Crystal  Space group  Method  Remark  Highest-frequency Γ mode without LO–TO splitting [1/cm]
U2Ni3Al  P63/mmc  SevenNet-0 (machine-learned potential)  without LO-TO splitting  318
CsAuHgTe2  Cmme  DFT (PBEsol)  without LO-TO splitting  197
AuRh7  Fm-3m  DFT (PBEsol)  without LO-TO splitting  245
NbVS2Se2  P-3m1  DFT-LDA  doubtful; without LO-TO splitting  420
Na2Cu2CaBi2  R-3m  PET-MAD-S 1.6 (machine-learned potential)  without LO-TO splitting  189
Ni3GeS4  Pmm2  SevenNet-l3i5 (machine-learned potential)  without LO-TO splitting  333
ScInAl2O6  P-3m1  MACE-MPA-0 (machine-learned potential)  without LO-TO splitting  738
YbB12  Fm-3m  r2SCAN meta-GGA  without LO-TO splitting  1061
Ti5WMn4  P4/mmm  DFT (PBEsol)  without LO-TO splitting  332
CaAg2  P6/mmm  PBEsol+D3(BJ)  doubtful: it relaxed to a cell whose proportions differ from the given one's by over 8%; without LO-TO splitting  176
TaPt6Sn  P4/mmm  PET-OMat-S (machine-learned potential)  without LO-TO splitting  169
YWO4  Cmmm  SevenNet-l3i5 (machine-learned potential)  without LO-TO splitting  741